MEAM (force field) gives the (010) surface of CrCo5 (Cm) (7.4 Å film) a specific surface energy of 2.00 J/m^2.
GGA-PBEsol gives the intermetallic V3W3Mo (100) surface (P-1) (thickness t = 9.2 Å) a specific surface energy of 3.66 J/m^2.
BEEF-vdW predicts that the (10-10) surface of hafnium zirconium nitride (Hf2Zr3N4) (P-3m1) (thickness t = 8.3 Å) (remark: doubtful: it includes the strain energy of another functional's geometry) has a specific surface energy of 2.43 J/m^2.
GGA-PBEsol predicts that the (100) surface of zirconium palladium germanide (Zr2PdGe2) (P4/mbm) (thickness t = 6.6 Å) has a specific surface energy of 1.95 J/m^2.
HSE12s gives the intermetallic TiNi2Al5 (100) surface (I4/mmm) (thickness t = 9.8 Å) (remark: doubtful: it includes the strain energy of another functional's geometry) a specific surface energy of 1.92 J/m^2.
HSE predicts that the CsClF2 (100) surface (C2/m) (thickness t = 12.5 Å) has a specific surface energy of 0.07 J/m^2.
vdW-DF predicts that the (11-20) surface of calcium platinum phosphide (CaPtP) (P-6m2) (thickness t = 4.0 Å) (remark: doubtful: it includes the strain energy of another functional's geometry) has a specific surface energy of 1.10 J/m^2.
SG4 predicts that the HfGeN2O (010) surface (Cc) (thickness t = 12.3 Å) (remark: doubtful: it includes the strain energy of another functional's geometry) has a specific surface energy of 1.43 J/m^2.
HSE gives the (010) surface of Al5P4Sb (Cm) (5.9 Å film) a specific surface energy of 0.91 J/m^2.
SevenNet-l3i5 (machine-learned potential) gives the intermetallic Ti2MoNi (110) surface (P4/mmm) (thickness t = 8.7 Å) a specific surface energy of 1.74 J/m^2.
r²SCAN gives the intermetallic VW (101) surface (P4/nmm) (thickness t = 8.2 Å) a specific surface energy of 3.30 J/m^2.
mBEEF gives the ordered Cs0.6Rb0.4I (100) surface (C2/m) (thickness t = 7.6 Å) (remark: doubtful: it includes the strain energy of another functional's geometry) a specific surface energy of 0.26 J/m^2.